Relaxed structures from a DFT study of the aqueous equilibrium [Rh(H2O)6]³⁺ + C3H4N2 ⇌ [Rh(C3H4N2)(H2O)5]³⁺ + H2O; ligand, in any protonation state: pyrazole

They can include metastable forms and fragments. Learned potentials proposed many of the starting structures.

A dissolved species (3 C, 14 H, 2 N, 5 O and 1 Rh atoms, charge +3, singlet), relaxed in B3LYP-D4 in a continuum of water:
25
pbc="F F F"
Rh -0.241 0.693 0.528
C 0.467 -2.237 -2.293
C 1.692 -2.346 -1.644
C 1.652 -1.398 -0.612
N 0.472 -0.76 -0.644
N -0.236 -1.276 -1.665
H 0.044 -2.767 -3.144
H 2.509 -3.022 -1.884
H 2.396 -1.145 0.139
O -2.131 0.152 -0.028
O 1.622 1.315 1.09
O -0.242 -0.601 2.108
O -0.132 2.03 -1.018
O -1.01 2.223 1.715
H -1.185 -0.953 -1.852
H -2.573 -0.432 0.618
H -2.725 0.916 -0.154
H 2.094 0.672 1.652
H 2.214 1.504 0.337
H -0.599 -1.485 1.902
H -0.767 -0.267 2.86
H -0.611 1.764 -1.825
H -0.498 2.9 -0.769
H -1.825 1.977 2.189
H -0.388 2.542 2.394

A dissolved species (3 C, 14 H, 2 N, 5 O and 1 Rh atoms, charge +3, singlet), relaxed in B3LYP-D4 in a continuum of water:
25
pbc="F F F"
Rh 0.528 0.627 -0.235
C -1.443 -2.838 0.833
C -2.57 -2.025 0.787
C -2.099 -0.756 0.419
N -0.769 -0.812 0.255
N -0.384 -2.075 0.509
H -1.315 -3.893 1.071
H -3.599 -2.309 0.992
H -2.635 0.176 0.266
O 1.899 2.097 -0.784
O 0.679 -0.131 -2.128
O -1.031 1.794 -0.852
O 0.368 1.379 1.658
O 2.053 -0.578 0.4
H 2.586 2.268 -0.115
H 2.814 -0.588 -0.211
H -0.552 1.553 1.934
H 1.428 0.256 -2.62
H -0.87 2.748 -0.727
H 0.603 -2.333 0.461
H 0.845 2.223 1.767
H -1.241 1.675 -1.797
H 0.801 -1.098 -2.172
H 2.406 -0.322 1.274
H 1.498 2.963 -0.984

A dissolved species (3 C, 14 H, 2 N, 5 O and 1 Rh atoms, charge +3, singlet), relaxed in B3LYP-D4 in a continuum of water:
25
pbc="F F F"
Rh 0.789 0.279 -0.173
C -2.851 -1.592 0.36
C -3.059 -0.583 1.295
C -1.892 0.195 1.269
N -1.04 -0.32 0.371
N -1.63 -1.4 -0.173
H -3.472 -2.424 0.036
H -3.938 -0.429 1.916
H -1.626 1.082 1.837
O 1.583 -0.725 1.419
O 0.969 -1.422 -1.297
O -0.009 1.285 -1.764
O 0.578 1.958 0.972
O 2.713 0.886 -0.689
H 3.09 0.38 -1.432
H 1.287 -1.252 -2.204
H 0.671 1.584 -2.397
H 1.421 2.255 1.365
H 2.515 -0.482 1.582
H -1.143 -1.95 -0.88
H -0.651 0.768 -2.287
H 1.113 -0.564 2.259
H 0.23 2.72 0.472
H 2.771 1.825 -0.947
H 1.581 -2.076 -0.909

A dissolved species (3 C, 14 H, 2 N, 5 O and 1 Rh atoms, charge +3, singlet), relaxed in B3LYP-D4 in a continuum of water:
25
pbc="F F F"
Rh -0.458 -0.639 -0.358
C 1.343 2.715 1.237
C 2.52 2.041 0.926
C 2.113 0.832 0.343
N 0.774 0.788 0.309
N 0.319 1.933 0.852
H 1.159 3.682 1.7
H 3.539 2.378 1.098
H 2.702 0.006 -0.047
O -0.091 -1.731 1.33
O 1.125 -1.58 -1.247
O -2.013 0.346 0.533
O -0.74 0.379 -2.108
O -1.752 -2.101 -1.083
H -0.684 2.095 0.943
H -0.81 -2.355 1.543
H 0.046 -1.192 2.132
H 1.306 -2.46 -0.866
H 0.995 -1.718 -2.204
H -2.776 0.482 -0.061
H -2.356 -0.116 1.321
H -0.843 1.345 -2.011
H -1.531 0.073 -2.591
H -2.545 -2.221 -0.53
H -1.342 -2.982 -1.161

A dissolved species with 12 outer waters (3 C, 38 H, 2 N, 17 O and 1 Rh atoms, charge +3, singlet), relaxed in B3LYP-D4 in a continuum of water:
61
pbc="F F F"
Rh -0.428 -0.66 -0.42
C -2.468 -3.994 0.906
C -3.367 -3.663 -0.102
C -2.843 -2.504 -0.698
N -1.704 -2.166 -0.082
N -1.489 -3.07 0.886
H -2.45 -4.809 1.627
H -4.279 -4.188 -0.372
H -3.221 -1.904 -1.521
O 0.954 0.842 -0.832
O 0.028 -1.539 -2.221
O -1.922 0.365 -1.361
O -0.959 0.137 1.38
O 0.993 -1.734 0.593
H 1.406 1.25 -0.029
H 1.735 -2.096 0.025
H -1.946 0.038 1.527
H 0.904 -1.216 -2.558
H -2.018 1.287 -0.987
H -0.635 -3.018 1.441
H -0.759 1.117 1.493
H -1.702 0.499 -2.333
H 0.143 -2.533 -2.111
H 1.408 -1.235 1.348
H 0.602 1.601 -1.377
O -1.118 3.51 4.224
H -0.738 2.964 4.931
H -0.845 4.415 4.442
O 0.584 -4.094 -1.898
H 1.464 -3.878 -1.52
H 0.092 -4.516 -1.177
O 2.118 1.914 1.254
H 2.259 1.145 1.851
H 2.996 2.342 1.104
O 4.488 3.181 0.748
H 4.964 3.474 1.541
H 5.129 2.632 0.269
O 2.108 -0.448 2.673
H 2.928 -0.859 2.992
H 1.515 -0.43 3.443
O -0.436 2.692 1.709
H 0.544 2.633 1.617
H -0.633 3.004 2.626
O -1.987 2.888 -0.487
H -2.801 3.401 -0.373
H -1.488 2.94 0.368
O 2.85 -2.745 -1.001
H 2.968 -2.016 -1.653
H 3.731 -2.957 -0.656
O -1.253 0.946 -3.856
H -0.689 1.691 -3.546
H -0.633 0.284 -4.2
O 2.513 -0.565 -2.615
H 2.908 -0.133 -3.387
H 2.218 0.147 -2.005
O -3.555 -0.215 1.753
H -3.995 0.518 2.212
H -4.003 -0.275 0.894
O 0.008 2.85 -2.318
H 0.554 3.64 -2.445
H -0.746 3.115 -1.738
